Computed values

RPBE//r²SCAN+rVV10 predicts that the reaction HF(g) → HF(surface, split or whole) on HF-exposed hydroxylated m-HfO₂(001) (starting surface 7.6 bridging OH/nm², HF uptake 0.9 per nm²) (1.05 nm² cell) (remark: not checked against measurements) has a mean reaction energy (from zero up to this coverage) of -0.90 eV.
HSE06 on r²SCAN geometries gives a Zn atom (neighbours O at 1.87, 2.02, 2.08 and 2.20 Å; H at 1.69 Å; nearest metal In at 2.90 Å; 1.69 Å from the defect) at interstitial H (charge 0; as H on metal; nearest metals Zn at 1.7 Å, In at 2.4 Å, Zn at 2.7 Å, Zn at 3.0 Å and Zn at 3.8 Å) in low-density a-InGaZnO₄ (ρ = 5.53 g/cm³) (remark: a learned potential made the glass; the structure isn't a minimum in HSE06; the isotropic part lacks core polarization; this form is never the stable one in HSE06) an isotropic ⁶⁷Zn hyperfine coupling of -61.0 MHz, a principal ⁶⁷Zn hyperfine value (smallest in size) of -35.9 MHz, a principal ⁶⁷Zn hyperfine value (middle in size) of -65.5 MHz and a principal ⁶⁷Zn hyperfine value (largest in size) of -81.5 MHz.
r²SCAN + Boltzmann transport with a constant relaxation time predicts that hexagonal AsHgK (space group P6₃/mmc) (r2SCAN structure) (remark: this method missed its lab check on Hall coefficients for a constant mean free path; without dispersion, so weakly bound layers or chains may lie too far apart; its Fermi surface is small, so slight doping could change this greatly; it has a gap, or nearly one, in some functional, so may be no metal; the mean Hall coefficient's sign depends on the scattering that is assumed; may not be converged; so anisotropic that a polycrystal's value can lie far from the mean) has an ordinary weak-field Hall coefficient at 295 K (negative if electron-like) (field along a) of -358 ×10⁻¹⁰ m³/C, an ordinary weak-field Hall coefficient at 295 K (negative if electron-like) (field along c) of -1240 ×10⁻¹⁰ m³/C and an ordinary weak-field Hall coefficient at 295 K (negative if electron-like) (averaged over directions) of -650 ×10⁻¹⁰ m³/C.
PBEsol ΔSCF on r²SCAN+rVV10 geometries predicts that an N atom (in C6H16NSi; bonded to 2 C and Si, and to Si of the surface) of reacted SiH3(NiPr2) (split into C6H16NSi (on Co and Si) and H (on Co and Si)) on bare CoSi2(111), ending in a Si-Co-Si trilayer (coverage 0.91 per nm²) (remark: its lab check passed, but had no case like this; other products may be lower) has a core-level N 1s binding energy (from the Fermi level, calibrated to one measured line) of 398.57 eV.
r²SCAN gives Geᵢ migration in alpha-aluminum oxide (path: the lowest for long-range travel, charge +4) (remark: a rival form or path lies close; not checked against measurements) a migration volume (positive if pressure raises the barrier) of 7.3 Å³, a slope of the migration barrier with tensile biaxial strain in the (001) plane of -29 meV/%, a slope of the migration barrier with tensile strain under uniaxial stress along [100] (minimum over orientations) of -68 meV/% and a slope of the migration barrier with tensile strain under uniaxial stress along [100] (maximum over orientations) of 20 meV/%.
transition-state theory on RPBE with r²SCAN+rVV10's prefactor gives a single Pt adatom at a close-packed step of Mo(110) (remark: the same calculation in r2SCAN+rVV10 missed its lab check on barriers) a rate per path of hopping along the step's foot (25 °C) of 500000 s⁻¹, a rate per path of hopping along the step's foot (100 °C) of 1e+07 s⁻¹, a rate per path of hopping along the step's foot (250 °C) of 3.2e+08 s⁻¹ and a rate per path of hopping along the step's foot (400 °C) of 2.1e+09 s⁻¹.
RPBE + defect scattering theory gives chlorine on the silicon site in orthorhombic HfSi₂ (hafnium disilicide) (space group Cmcm) (the 4c Si site whose nearest neighbor is Si at 2.39 Å) (remark: not checked against measurements) a residual resistivity in the dilute limit (averaged over directions) of 31.8 μΩ cm per at.%.
DD-PBE0 on HSE06 geometries gives Ni on Zn's site in wurtzite ZnO (space group P63mc) (charge +1, spin 3/2, about C3v symmetry, nucleus: Zn with 4 O at 1.95 to 2.04 Å, 3.22 Å from the atom with the most spin, mean of 3 alike) a quadrupole coupling eQVzz/h of ⁶⁷Zn of 13.9 MHz and a net spin on the atom (in its Voronoi cell) of 0.003 electrons.
RPBE-D3//r²SCAN+rVV10 predicts that trisilylamine adsorbed on a free monolayer of h-BN (coverage 0.74 per nm², intact) (remark: not checked against measurements) has an adsorption energy (negative if bound) of -0.47 eV.
r²SCAN predicts that an O atom (bonded to 2 In, 1 Ga and 1 Zn; 2.94 Å from the defect) at an O vacancy (charge +2; the missing O was bonded to 2 In, 1 Ga and 1 Zn; nearest metals Ga at 2.3 Å, In at 2.3 Å, In at 2.5 Å, Zn at 2.7 Å and In at 3.6 Å) in amorphous 4:1:1 indium-gallium-zinc oxide (remark: not checked against measurements; a learned potential made the glass; includes a lasting rearrangement of the glass; without the cell's charged background, about 0.2 eV higher per unit of positive charge; with the core hole its sign may differ) has an initial-state O 1s binding-energy shift (relative to its element's mean in the defect-free film) of 0.45 eV and an initial-state O 1s binding-energy shift (relative to the same atom without the defect) of -0.11 eV.
harmonic transition-state theory on rev-vdW-DF2 gives Ru(PF₃)₃(ads) → Ru(PF₃)₂(ads) + PF₃(ads) on RuAl(100) with Al termination (remark: this method missed its lab check on barriers; the barrier may be too low, as DFT didn't follow the whole path) a log10 of the forward rate constant in s⁻¹ (200 °C) of 0.8, a log10 of the forward rate constant in s⁻¹ (300 °C) of 3.0 and a log10 of the forward rate constant in s⁻¹ (400 °C) of 4.6.
r²SCAN ΔSCF gives tin on the silicon site next to fluorine on the oxygen site in quartz (silicon dioxide) (space group P3₂21) (charge +1, atom: F with 1 Si at 1.61 Å, part of the defect) (remark: such values missed their lab check, which had only other elements) a core-level F 1s binding-energy shift (relative to F on O's site at charge +1) of -2.71 eV, an initial-state part of the F 1s shift (relative to F on O's site at charge +1) of -2.84 eV and a final-state (screening) part of the F 1s shift (relative to F on O's site at charge +1) of 0.13 eV.